Computed values

formula	symmetry	case	functional	electron affinity χ [eV]
(11-20) As2Ga3P surface	P3m1, trigonal	7.9 Å film	PBE0@PBE	3.5
ordered In0.5Ga0.5Se	P-3m1, trigonal	nanosheet, 2 layers	LDA	4.8
ScZnAlO4	R3m	(11-20) surface, 6.4 Å film	PBE	2.5
α-alane (AlH3)	-	(11-20) face, 4.4 Å film	HSE06	3.0